crystal, symmetry, system, functional, remark, result
YSc2In3N6, Pmmm, "As substituting for N (next to 4 In and 2 Sc), 1 in 24", revPBE0, -, calculated widest gap in the density of states around EF 1.276 eV; calculated energy gap between occupied and unoccupied states 1.276 eV
In8TeS2Se5, P3m1, "P_S defect (site 1 of 2), 1 in every 6 substituted", rVV10, doubtful, total spin moment per cell 0.125 μB; max. atomic spin moment ms 0.040 μB
La2Pd4P3, I-4m2, -, DFT-r2SCAN, -, formation enthalpy -1.19 eV/atom
La2PdSi3, Fmmm, "Ba_La defect (next to 4 Pd and 8 Si), 1 in every 8 substituted", DFT-r2SCAN, -, substitution energy 1.23 eV
Ti2WNi, P4/mmm, -, mTASK, -, average DOS within approximately ±0.4 eV of the Fermi level 0.815 states/eV per atom
Zr5Ta3Rh, Imm2, -, PET-OMat-S (machine-learned potential), -, cell volume per atom 20.1 Å³/atom
Co2AlSi(110) slab, Fm-3m, 7.9-Å-thick slab, DFT-HSE06, -, total magnetic moment per atom 0.41 μ_B/atom
RbTl2InBr4, P2/m, "Pb_Tl defect (site 1 of 2), 1 in every 8 substituted", DFT-r2SCAN, -, a-axis lattice constant 8.273 Å; b-axis lattice constant 4.707 Å; c lattice constant 8.238 Å; average nearest-neighbor distance at the 6-coordinate dopant site 3.128 Å; relative change in volume per atom -0.430 %
TiNbMo5, Fmm2, -, DFT-PBEsol, -, lowest Γ-point phonon frequency excluding acoustic modes (imaginary reported as negative) 62.89 cm^-1
Ba2Pd3Ga4Sn, C222, "neutral H_i defect, 30-atom simulation cell", vdW-DF2, -, average DOS within approximately ±0.4 eV of the Fermi level 0.497 states/eV per atom
NbTi3O8, Pmm2, "N_O defect (site 2 of 6), 1 in every 16 substituted", DFT-r2SCAN, -, average DOS within approximately ±0.4 eV of the Fermi level 0.266 states/eV per atom
Pt2In3, P-3m1, "Au_In defect (11-fold site), 1 in every 18 substituted", DFT-r2SCAN, -, a-axis lattice constant 4.562 Å; c lattice constant 5.561 Å; average nearest-neighbor distance at the 11-coordinate dopant site 2.997 Å; relative change in volume per atom -0.361 %
LaCrP2O8, P-3, "neutral V_P defect, 36-atom simulation cell", DFT-HSE06, -, average outward breathing displacement of the defect's nearest neighbours 0.153 Å; max. displacement of host atoms 0.553 Å
InAlBP3(11-20) slab, P3m1, 7.4-Å-thick slab, DFT-HSE06, -, avg. NN distance rNN 2.181 Å; separation of the film's two opposite outermost atomic planes 6.768 Å; min. internuclear distance 1.919 Å
TaNbCAs, P-6m2, "Si substituting for As (next to 6 Nb), 1 in 8", OFR2, doubtful: it includes the strain energy of another functional's geometry, substitution energy 0.53 eV
BaGeOsO6, P312, "(11-20) surface, 10.3 Å film", DFT-PBEsol, -, surface energy σ 0.48 J m⁻²